{"compound": "amorphous SiO₂ with 4.1 OH/nm²", "system": "Mo(CO)6 adsorbed on a full inhibitor layer of HCOOH (bound by HCOOH + OH* → CHO2* + H2O; 4.1 per nm²), less one molecule per cell,, 1.45 nm² cell", "method": "r²SCAN+rVV10", "remark": "not checked against measurements; one patch of a glass that a learned potential made; the slab has a lower form", "E_ads of the molecule (negative = bound) [eV]": -0.88}